Task: estimate the PBEsol ΔSCF on r2SCAN+rVV10 geometries result for an O atom (in CH2O; bonded to C, and to Si of the surface) of reacted HCHO (inserted into a surface Si-Si bond) on (OH + H)/Si(100)-(2×1) (one pair per dimer, all OH on one side of the row) (surface concentration Γ = 0.85 nm⁻²) (remark: not checked against measurements; the surface is metastable, as it has a lower form; other products may be lower).
Answer: O 1s core-level shift (CLS) from the line of O bound to C in gas-phase HCHO -3.28 eV

Q: What does HSE06 hybrid DFT give for O vacancy close to the GaAs(110)/HfO2 interface (0.8 Å into the amorphous HfO2 from interface 1, the upper (110) face of GaAs against HfO2, at a site bonded to 1 Ga + 2 Hf) (remark: one site in one model; this method missed its lab check)?
A: The isotropic HFCC (69Ga) of the atom with the largest spin population, charge state -1 is -253.3 MHz.